DFT results

HISS gives the fluorine-on-oxygen substitutional defect in amorphous indium-gallium-zinc oxide (In:Ga:Zn molar ratio of 3:2:1) (relative to half a molecule each of F2 and O2, electron chemical potential at the CBM, O site with original nearest neighbours Ga at 1.88, 1.89 Å and In at 2.25, 2.29 Å) (remark: a learned potential made the glass; not checked against measurements; one site in one model; includes a lasting rearrangement of the glass) an energy required to form the defect in charge state -1 of 0.64 eV. HSE06 on r2SCAN geometries gives an O atom (bonded to 1 In, 1 Ga and 1 Zn; 3.69 Å from the defect) at an O vacancy (charge +2; the missing O was bonded to 1 In, 1 Ga and 1 Zn; nearest metals In at 2.5 Å, Zn at 2.7 Å, Ga at 2.8 Å, Zn at 3.0 Å and In at 3.1 Å) in low-density amorphous structure of InGaZnO4 at 5.24 grams per cubic centimetre (remark: such values missed their lab check; a learned potential made the glass) a nuclear quadrupole coupling constant C_Q of ¹⁷O of 4.56 MHz.